Calculated properties

formula	symmetry	system	theory	Os quadrupole coupling constant [mm/s]	principal EFG component Vzz at the Os site [×10²¹ V/m²]	η of the EFG at Os
BaAlOsO6	P312, #149	189Os Mössbauer spectrum	r2SCAN	-30.47	-42.8	0.04